We ran AM05 on hexagonal close-packed Y and found that its density of states within about 0.2 eV of the Fermi level is 1.940 states/eV per atom and its mean Fermi velocity is 2.660 10⁵ m/s.
We ran GGA-PBE on B2 YRh [#221] and found that its computed band gap is 0.00 eV.